* Th diffusion along the coincidence interface of Ir(111) with two sheets of graphene, 13:16 surface unit cell match, twist angle 13.9°, graphene strain -0.5% and -0.5%: r2SCAN+rVV10 (remark: the same calculation in r2SCAN missed its lab check; an idealized interface) E$_{m}$ of the substitutional Th–Ir vacancy pair along [-101] 2.37 eV, E$_{m}$ of the substitutional Th–Ir vacancy pair along [1-21] 2.37 eV, E$_{m}$ of the Th interstitial/interstitialcy along [-101] 2.84 eV, E$_{m}$ of the Th interstitial/interstitialcy along [1-21] 2.84 eV